First-principles data

Compound & Space group & Case & Functional & Remark & Result \\
\hline
A7 Sb & - & - & PBE+SOC & doubtful & DOS within ~0.2 eV of E$_F$ 0.082 states/eV per atom \\
AuClTe$_2$ & Cmcm, #63 & uniaxially strained by +1% along [100] & PBE & doubtful & DOS within ~0.2 eV of E$_F$ 0.107 states/eV per atom \\
BaTaO$_3$ & Pm-3m & - & r2SCAN+rVV10 & - & DOS within ~0.2 eV of E$_F$ 0.230 states/eV per atom \\
ordered Sn$_{0.5}$Ge$_{0.5}$ & C2/m & +4.5% (010) biaxial strain, out-of-plane dimension fixed & rSCAN & - & DOS within ~0.2 eV of E$_F$ 0.451 states/eV per atom \\
PtCu5 & Cmmm & +1% uniaxial strain along [001] & rev-vdW-DF2 & - & DOS within ~0.2 eV of E$_F$ 0.319 states/eV per atom \\
NbO & Pm-3m & - & r2SCAN & - & DOS within ~0.2 eV of E$_F$ 0.333 states/eV per atom; arithmetic mean of the Voigt and Reuss shear moduli 159.1 GPa; aggregate Young's modulus Y (VRH) 396.5 GPa; elastic stiffness coefficient c$_{11}$ 563.1 GPa; elastic stiffness coefficient c$_{12}$ 108.4 GPa; elastic stiffness coefficient c$_{44}$ 124.9 GPa \\
RuPdGe & P4/nmm & +1.5% biaxial strain parallel to (001) & PBE & - & DOS within ~0.2 eV of E$_F$ 1.198 states/eV per atom; near-E$_F$ spin polarization -5.76 %; largest atomic spin magnetic moment 0.390 μB; total energy per atom referenced to zero strain 1.929 meV/atom; ⟨σ$_∥$⟩ (tension positive) 1.356 GPa \\
BaVS$_3$ & P6$_3$/mmc & - & PBE & - & DOS within ~0.2 eV of E$_F$ 0.699 states/eV per atom; near-E$_F$ spin polarization 81.25 %; largest atomic spin magnetic moment 0.980 μB \\